Calculated properties

| formula | space group | case | functional | me* [m_0] |
|---|---|---|---|---|
| ScIn2GaO6 | R3 | -1% uniaxial strain along [1-100] | GGA-PBE | 0.29 |